{"formula": "AlSi6CGe6", "sg": "No. 1", "case": "close pair", "xc": "GFN1-xTB (tight binding)", "calculated energy separation between the highest filled and lowest empty states [eV]": 0.000}